Simulation summary

Crystal  Symmetry  Case  Functional  Electron affinity χ [eV]
K3Cl2I  P-3m1  (11-20) surface, 6.9 Å film  PBEsol  1.65
CsAg3Se2  C2/m  (100)-oriented surface, 22.8 Å thick film  sX-LDA  3.71